{"compound": "Ca2Y2S5", "space_group": "C2/m", "method": "PBE", "heat of formation [eV per atom]": -2.1}